compound & case & method & remark & result \\
\hline
an O vacancy with 2 N in place of 2 O beside it near the interface of amorphous SiO2 on amorphous InGaZnO4 & 0.8 Å into the amorphous InGaZnO4 from interface 1 & HISS & one site in one model; a lower structure may be missing; includes a wider rearrangement of the stack; an unsure charge correction; not checked against measurements & passivation reaction energy (negative if exothermic) exchanging atoms with N2 molecules and O2 molecules (Fermi level at mid-gap of amorphous InGaZnO4) 7.81 eV \\
an O vacancy with 2 N in place of 2 O beside it near the interface of amorphous Al2O3 on amorphous InGaZnO4 & 2.0 Å into the amorphous Al2O3 from interface 1 & HSE06 & one site in one model; a lower structure may be missing; includes a wider rearrangement of the stack; not checked against measurements & passivation reaction energy (negative if exothermic) exchanging atoms with N2 molecules and O2 molecules (Fermi level at mid-gap of amorphous InGaZnO4) 7.65 eV \\
O vacancy with 2 N in place of 2 O beside it near the interface of amorphous HfO2 on amorphous In3GaZn2O8 & in the amorphous In3GaZn2O8, 0.5 Å away from interface 1 & HSE06 & one site in one model; a lower structure may be missing; the defect moves or rebonds away from this site; a nearby site is lower; a lower state of another sort isn't counted; not checked against measurements & passivation reaction energy (negative if exothermic) exchanging atoms with N2 molecules and O2 molecules (Fermi level at mid-gap of amorphous In3GaZn2O8) 5.47 eV \\
an O vacancy with 2 N in place of 2 O beside it near the interface of amorphous Al2O3 on amorphous InGaZn4O7 & 0.1 Å into the amorphous Al2O3 from interface 1 & r2SCAN & one site in one model; a nearby site is lower; a lower state of another sort isn't counted; a lower structure may be missing; the defect moves or rebonds away from this site; includes a wider rearrangement of the stack; not checked against measurements & passivation reaction energy (negative if exothermic) exchanging atoms with N2 molecules and O2 molecules (Fermi level at mid-gap of amorphous InGaZn4O7) 6.73 eV \\
O vacancy with 2 N in place of 2 O beside it near the interface of amorphous Al2O3 on amorphous In3GaZn2O8 & in the amorphous Al2O3, 0.4 Å away from interface 1 & r2SCAN & one site in one model; a lower structure may be missing; not checked against measurements & passivation reaction energy (negative if exothermic) exchanging atoms with N2 molecules and O2 molecules (Fermi level at mid-gap of amorphous In3GaZn2O8) 9.22 eV \\
an O vacancy with 2 N in place of 2 O beside it near the interface of amorphous HfO2 on amorphous In2O3 & 5.4 Å into the amorphous HfO2 from interface 1 & r2SCAN & one site in one model; a nearby site is lower; a lower state of another sort isn't counted; a lower structure may be missing; the defect moves or rebonds away from this site; includes a wider rearrangement of the stack; an unsure charge correction; not checked against measurements & passivation reaction energy (negative if exothermic) exchanging atoms with N2 molecules and O2 molecules (Fermi level at mid-gap of amorphous In2O3) 5.53 eV \\